Computed values

hexagonal AlGaIn2O6 [P-6m2] (under uniaxial strain of +1% in the [0001] direction) was studied in PBE, where its avg. transverse strain εT equals -0.295 %. hexagonal MoW3S8 [P-6m2] (under uniaxial strain of +0.5% in the [1-100] direction) was studied in PBE+D3(BJ), where its avg. transverse strain εT equals -0.084 %.